Simulation summary

compound, space group, system, method, remark, result
amorphous In2O3, -, "In atom (neighbours O at 2.06, 2.10, 2.16, 2.16 and 2.31 Å; nearest metal In at 3.13 Å; 2.87 Å from the defect) at interstitial H (charge +1; as a hydroxyl; nearest metals In at 2.6 Å, In at 2.7 Å, In at 2.8 Å, In at 2.9 Å and In at 2.9 Å)", HSE06 ΔSCF on r²SCAN geometries, "not checked against measurements; a learned potential made the glass; without the cell's charged background, about 0.2 eV higher per unit of positive charge", "E_B(In 3d) − ⟨E_B(In 3d, defect-free film)⟩ 0.27 eV"
decomposition of adsorbed Mo(HI)(NH)I to adsorbed Mo(NH)I and HI over the Mo/N-terminated (001) surface of β-Mo2N, -, -, RPBE//rev-vdW-DF2, the program warned about an electronic state, forward activation barrier from the adsorbed reactant 0.06 eV
cubic zirconium carbide (ZrC), "Fm-3m, cubic", "Ge diffusing by the vacancy mechanism, C-site species + V_C pair, chemical-potential range cut off by elemental precipitation or spontaneous vacancies, stability against other compounds not imposed", PBEsol on r²SCAN geometries, the same calculation in r2SCAN missed its lab check; diffusion in real samples may be far faster, "activation energy of diffusion with equilibrium vacancies, Zr-rich 2.85 eV; activation energy of diffusion with equilibrium vacancies, C-rich 3.82 eV"
free h-BN monolayer in vacuum, -, "one impact of a neutral 25 eV F atom, incident along the normal, on a line that passes 0.71 Å from B at the top and 0.73 Å from N at the top, slab at 0 K, at the moment of the greatest force on the projectile", DFT (r2SCAN), "not checked against measurements; one trajectory, not a mean", "potential energy U, with U = 0 for the slab at rest and the projectile infinitely far away 11.99 eV"
"silanol-terminated SiO2(101) in the α-cristobalite structure, α_OH = 4.9 OH/nm² (single silanols only)", -, "reaction O-VO(OiPr)2* + H2O → O-V(OH)2(OiPr)2* (addition across a double bond; following O-H* + VO(OiPr)3 → O-VO(OiPr)2* + iPrOH; the grafted V is bonded to one O of the surface), surface cell area 1.63 nm²", r²SCAN+rVV10, -, "transition-state interatomic distance of the V–O bond made in the reaction 2.03 Å; TS bond distance H-O, shorter of the two bonds formed in the reaction 1.06 Å; distance between H and O at the transition state, the longer of two bonds the reaction forms 1.23 Å; transition-state interatomic distance of the O–H bond broken in the reaction, smaller of two values 1.16 Å; TS bond length of the longer of the two O–H bonds that are cleaved 1.47 Å; lower bound on ν_imag at the transition state 528 1/cm"
interstitial Pt in amorphous Ta75Si25, -, "initial guess: largest voids, structure relaxed, mean across sites", PBEsol on r²SCAN geometries, not checked against measurements; a learned potential made the glass, formation energy in the Pt-rich limit (bulk Pt reference) -0.11 eV
bare amorphous HfO2, -, "etch step *HfBr3 + HBr(g) → *HfBr3-Br + H (on 1 O), where Br is shared with Hf and Hf (HBr splitting its H-Br bond; once the site has reacted with 3 HBr), 1.19 nm² cell", rev-vdW-DF2//r²SCAN+rVV10, not checked against measurements; a surface atom is also pulled from its site; one patch of a glass that a learned potential made; other bonds change too; the product isn't quite the equation's, ΔE_rxn (separated reactants → product) -1.39 eV
cubic yttrium oxide, -, "migration of the Cl_O–V_O pair, path: the lowest for long-range travel, charge +1", DFT (r2SCAN), a change of spin could lower the barrier; a rival form or path lies close; not checked against measurements, "minimum eigenvalue of ΔP_ij = P_ij(saddle) − ⟨P_ij(ground state)⟩, averaged over orientations, P being the elastic dipole tensor (positive for expansion) -7.5 eV; intermediate principal value of the saddle-point elastic dipole tensor relative to the orientation-averaged ground state (positive = expansive) 0.0 eV; largest principal value of the saddle-point elastic dipole tensor relative to the orientationally averaged ground-state dipole tensor (positive for lattice expansion) 11.6 eV"
(2×1)-reconstructed Si(100) surface with one NH2/H pair on every dimer and all NH2 on the same side of the row, -, "etch step (*Si)2(*SiH)Si(NH2) + HF(g) + H2O(g) → (*Si)(*SiH)SiF(NH2) + *SiH + H2O(g) (HF breaking the Si-Si back bond, with H2O as the proton's relay), 1.18 nm² supercell", rev-vdW-DF2//r²SCAN+rVV10, not checked against measurements, pre-reaction coadsorption energy of the two molecules (negative values indicate binding) -1.37 eV
2H-stacked MoSe2 (P63/mmc) in which antimony substitutes for 1% of the selenium atoms (impurity density 3.2×10²⁰ cm⁻³), -, "bulk layered host at its undoped r2SCAN+rVV10 lattice constants, regularly spaced neutral dopants, without spin-orbit effects", r²SCAN on r²SCAN+rVV10 geometries, not checked against measurements, doping-induced valence band edge shift (aligned at the host cores) 0.035 eV; valence-band-edge spectral weight after doping 97 %; Sb contribution to the valence band maximum 1.9 %; E_C(doped) − E_C(undoped) with the host cores aligned 0.009 eV; unfolded weight at the conduction band edge E_c 99 %; Sb character of the CBM 0.2 %
the reaction AlCl2* + CuCl* → AlCl3* + Cu* on Al/Cu-terminated θ-CuAl2(101), -, -, r²SCAN+rVV10//rev-vdW-DF2, this method puts whole depositions too far uphill, reaction energy with each species adsorbed separately -0.20 eV
cubic carbon (C), "Fd-3m, cubic", "N_C–As_C pair, charge +1, spin 1/2, about Cs symmetry, nucleus: C with 4 C at 1.53 to 1.54 Å, 3.71 Å from the atom with the most spin, mean of 2 alike", r²SCAN on HSE06 geometries, in a test radical the isotropic part was over 25% off the all-electron value, A_iso(¹³C) 14.2 MHz; dipolar ¹³C hyperfine coupling constant T (A∥ = a_iso + 2T) 1.39 MHz